When InGa$_5$P$_3$As$_3$ (#25) is calculated with r²SCAN, the lattice constant a is 3.982 Å, the lattice constant b is 11.95 Å and the lattice constant c is 5.638 Å.
When BaPd$_2$InAl (#67) is calculated with r²SCAN, the lattice constant a is 6.547 Å, the lattice constant b is 6.551 Å and the lattice constant c is 10.65 Å.